Calculated properties

formula	symmetry	system	functional	result
Zr2CoSi2	C2/m	+0.8% uniaxial strain along [010]	MS-PBEl	DOS near EF (about ±0.2 eV) 0.686 states/eV per atom
A15 V3Si	Pm-3n, #223	-2% [110] uniaxial strain	LDA	DOS near EF (about ±0.2 eV) 1.346 states/eV per atom; E(ε) − E(0) 0.100 meV atom⁻¹; uniaxial stress (tension positive) -2.561 GPa
tetragonal PdMoNb2	P4/mmm, #123	-	r²SCAN	DOS near EF (about ±0.2 eV) 0.889 states/eV per atom; average Fermi velocity 4.006 10⁵ m/s
orthorhombic Ga2NSb	Pmc21, #26	uniaxially strained by +2.4% along [100], zero transverse strain	optPBE-vdW	DOS near EF (about ±0.2 eV) 0.223 states/eV per atom; E(ε) − E(0) 3.623 meV atom⁻¹; uniaxial stress (tension positive) 2.424 GPa
monoclinic WV2	C2/m, #12	-	GGA-PBEsol	DOS near EF (about ±0.2 eV) 1.138 states/eV per atom; Voigt–Reuss–Hill shear modulus 59.49 GPa; Young's modulus E in the Hill approximation 164.6 GPa; Poisson's ratio νH in the Hill approximation 0.384; speed of sound (longitudinal, polycrystalline) 5.248 km/s; vt (polycrystal) 2.282 km/s
YNiB2	Amm2	-	LDA	DOS near EF (about ±0.2 eV) 0.692 states/eV per atom; average Fermi velocity 2.564 10⁵ m/s
TiNbAgAl5	P4/mmm	on the lattice of TiNbCuAl5	LDA	DOS near EF (about ±0.2 eV) 0.763 states/eV per atom
orthorhombic TiHfC2	Pmmn, #59	with the lattice vectors of HfZrC2	r2SCAN+SOC	DOS near EF (about ±0.2 eV) 0.138 states/eV per atom